{"compound": "Zr3Co2CuAl3", "space_group": "No. 189", "method": "r2SCAN", "400–700 nm absorption cross section per volume of a sphere in water in the small-particle limit [μm²/μm³]": 12, "700–1350 nm absorption cross section per volume of a sphere in water in the small-particle limit [μm²/μm³]": 3.1}
{"compound": "Rb2Bi2USe6", "space_group": "No. 12", "method": "r2SCAN+rVV10", "largest on-site spin moment (sphere-integrated) [μB]": 2.00}
{"compound": "Ta3RuRh2", "space_group": "No. 74", "method": "r2SCAN", "⟨ε_2^inter⟩ (800–2500 nm)": 31}
{"compound": "Y4Fe4Ga", "space_group": "No. 12", "method": "r2SCAN", "heat of formation [eV/atom]": -0.03}
{"compound": "Gd4C2Cl3", "space_group": "No. 62", "method": "r2SCAN", "mean atoms-in-molecules (AIM) charge on Gd [e]": 1.68, "mean atoms-in-molecules (AIM) charge on C [e]": -2.16, "mean atoms-in-molecules (AIM) charge on Cl [e]": -0.79}
{"compound": "Ti5Si2Te", "space_group": "I4/mcm", "method": "r2SCAN", "calculated band gap E_g [eV]": 0.00}
{"compound": "CaCu2O3", "space_group": "Cmmm", "method": "r2SCAN", "bulk modulus K [GPa]": 121}
{"compound": "Mn2RuAl", "space_group": "No. 216", "method": "r2SCAN", "shear modulus G [GPa]": 78.8, "Young's modulus of elasticity [GPa]": 201, "Poisson ratio": 0.27, "crystal density [g/cm3]": 7.12, "bulk modulus [GPa]": 147, "A_U": 2.6}
{"compound": "MoRh2Al8", "space_group": "No. 71", "method": "r2SCAN", "minimum Rh–Al interatomic distance [angstrom]": 2.58, "minimum Mo–Al interatomic distance [angstrom]": 2.61}
{"compound": "Ba2CdPaS5", "space_group": "No. 36", "method": "r2SCAN+rVV10", "mean atoms-in-molecules (AIM) charge on Ba [e]": 1.49, "mean atoms-in-molecules (AIM) charge on Cd [e]": 0.87, "mean atoms-in-molecules (AIM) charge on Pa [e]": 2.21, "mean atoms-in-molecules (AIM) charge on S [e]": -1.21}
{"compound": "ScAg3Au12", "space_group": "No. 123", "method": "r2SCAN", "ε_2^inter(3 eV)": 8.3, "ε_2^inter(5 eV)": 5.4}
{"compound": "Rb2NaPaS4", "space_group": "No. 10", "method": "r2SCAN+rVV10", "mean atoms-in-molecules (AIM) charge on Rb [e]": 0.80, "mean atoms-in-molecules (AIM) charge on Na [e]": 0.86, "mean atoms-in-molecules (AIM) charge on Pa [e]": 2.35, "mean atoms-in-molecules (AIM) charge on S [e]": -1.20}